Simulation summary

Ta2As3P(010) surface (Cm, No. 8), 10.0 Å thick / revPBE (remark: doubtful: it includes the strain energy of another functional's geometry) / surface formation energy: 1.60 J/m^2
ZnMgO2 (C2, No. 5), neutral vacant magnesium site (site 2 of 3), 36 atoms/cell / DFT-PBEsol / total magnetization of the cell: 2 Bohr magnetons / highest spin magnetic moment among all atomic sites: 0.359 Bohr magnetons
VReSi4 (C2/m), (100) surface, 15.3 Å film / DFT-r2SCAN / near-Fermi-level density of states (DOS, window half-width ≈ 0.2 eV): 0.342 states/eV per atom
Al4CuPt(100) surface (I422, No. 97), 6.0 Å thick / DFT (LDA) / average nearest-neighbour interatomic distance: 2.474 angstrom / film thickness (nucleus to nucleus): 4.853 angstrom / min. internuclear distance: 2.463 angstrom
NbTaNa2O6 (R3, No. 146) / MACE-MPA-0 (machine-learned potential) / V/N: 12.4 Å3/atom
Fe2CaPAs (I4mm, No. 107) / PET-OMat-S (machine-learned potential) / B0: 82 GPa
NaBiSSe (R3m), (11-20) surface, 8.3 Å film / HSE06@PBE / electron affinity: 2.95 eV
CdZn3S4 (P-43m, No. 215) / Stillinger-Weber (force field) / V/N: 21.1 Å3/atom
Ga2AlP2As (I-4m2), (100) surface, 5.9 Å film / DFT-PBEsol / surface formation energy: 0.90 J/m^2
GeHf5N8 (Pm, No. 6), neutral vacant nitrogen site (site 8 of 8), 28 atoms/cell / DFT-PBEsol (remark: doubtful) / total magnetization of the cell: 0.332 Bohr magnetons / highest spin magnetic moment among all atomic sites: 0.047 Bohr magnetons
CdZnGeSiO6 (Pc, No. 7) / DFT-PBEsol / me*: 0.25 m_e
HfReSi (P-62m), (10-10) surface, 12.0 Å film / DFT-r2SCAN / average nearest-neighbour interatomic distance: 2.558 angstrom / film thickness (nucleus to nucleus): 10.55 angstrom / min. internuclear distance: 2.419 angstrom